Computed values

## ZnGa₂SiAs₄ [#121]
r²SCAN results
directional harmonic mean hole mass ⟨1/m_h*⟩⁻¹: 0.185 m0
G_VRH: 48.18 GPa
Hill Young's modulus E_H: 118.9 GPa
elastic tensor component C11: 120.0 GPa
elastic tensor component C12: 50.67 GPa
elastic tensor component C13: 52.87 GPa

## Sb₂InS₄Cl [#2]
GGA-PBEsol results
remark: doubtful
directional harmonic mean hole mass ⟨1/m_h*⟩⁻¹: 0.473 m0

## BeCd2Te3 [Cmc21]
GGA-PBEsol results
directional harmonic mean hole mass ⟨1/m_h*⟩⁻¹: 0.270 m0

## BaMgS₂ [#62]
r2SCAN+SOC results
directional harmonic mean hole mass ⟨1/m_h*⟩⁻¹: 0.787 m0

## In2Ga2B4AsP7 [P1]
GGA-PBEsol results
remark: doubtful: the gap is so narrow that the bands may be inverted
directional harmonic mean hole mass ⟨1/m_h*⟩⁻¹: 0.258 m0

## CsRb3Ca2H8 [Amm2]
AK13 results
directional harmonic mean hole mass ⟨1/m_h*⟩⁻¹: 3.289 m0

## Hf5S6Se4 [C2/m], sheet, 2 layers
r2SCAN+rVV10 results
directional harmonic mean hole mass ⟨1/m_h*⟩⁻¹: 0.233 m0

## PbZnTe₂ [#156]
TASK results
directional harmonic mean hole mass ⟨1/m_h*⟩⁻¹: 0.380 m0

## double perovskite LiLa₂NbO₆
r²SCAN results
remark: doubtful
directional harmonic mean hole mass ⟨1/m_h*⟩⁻¹: 2.431 m0

## zincblende cadmium selenide
GGA-PBEsol results
directional harmonic mean hole mass ⟨1/m_h*⟩⁻¹: 0.133 m0
experimental value: CdSe (P63mc): hole mass = 0.6 m_e

## Ba₂PN₃ [#2]
r²SCAN results
remark: doubtful
directional harmonic mean hole mass ⟨1/m_h*⟩⁻¹: 1.670 m0

## Pb4O2SBr2 [C2/m], sheet, 1 layer
r²SCAN results
directional harmonic mean hole mass ⟨1/m_h*⟩⁻¹: 0.598 m0

## ZnSi₂O₅ [#63]
r²SCAN results
remark: doubtful
directional harmonic mean hole mass ⟨1/m_h*⟩⁻¹: 3.443 m0

## ordered MoSe₀.₅Te₁.₅ [#8], nanosheet, 3-layer
v2-sregTM results
remark: doubtful
directional harmonic mean hole mass ⟨1/m_h*⟩⁻¹: 0.712 m0

## Zr4S3OH4Br4 [R3m]
rev-vdW-DF2 results
directional harmonic mean hole mass ⟨1/m_h*⟩⁻¹: 1.216 m0
ZrSHBr–ZrOHBr mixing energy (R3m endmembers as reference): 6.480 meV per atom

## PbGe₂Br₆ [#12], nanosheet, 2-layer
DFT-LDA results
remark: doubtful
directional harmonic mean hole mass ⟨1/m_h*⟩⁻¹: 1.903 m0

## Ir₂BiAsS₂ [#4]
mBJ results
directional harmonic mean hole mass ⟨1/m_h*⟩⁻¹: 0.512 m0

## antimony triselenide (Sb₂Se₃) [#14]
TM results
directional harmonic mean hole mass ⟨1/m_h*⟩⁻¹: 0.532 m0

## Sb₂STe₂ [#6]
r2SCAN+D3(BJ) results
directional harmonic mean hole mass ⟨1/m_h*⟩⁻¹: 0.144 m0

## Cu₄Cd₂HfSnS₈ [#38]
TASK results
directional harmonic mean hole mass ⟨1/m_h*⟩⁻¹: 0.676 m0

## MgHgZnCdS₄ [#8]
GGA-PBEsol results
directional harmonic mean hole mass ⟨1/m_h*⟩⁻¹: 0.294 m0
G_VRH: 20.20 GPa
Hill Young's modulus E_H: 54.79 GPa
maximum zone-centre vibrational frequency of the computational cell: 359.0 1/cm
Hg₂ZnCdS₄–Mg₂ZnCdS₄ mixing energy (Cm endmembers as reference): -3.339 meV per atom
polycrystalline Poisson's ratio ν (Hill average): 0.356

## Sr4CaO5 [I4/m]
vdW-DF results
directional harmonic mean hole mass ⟨1/m_h*⟩⁻¹: 0.877 m0

## ordered AlP₀.₂₅As₀.₇₅ [#156]
r²SCAN results
directional harmonic mean hole mass ⟨1/m_h*⟩⁻¹: 0.355 m0

## BeZnSiGeAs₄ [#82]
WC results
directional harmonic mean hole mass ⟨1/m_h*⟩⁻¹: 0.155 m0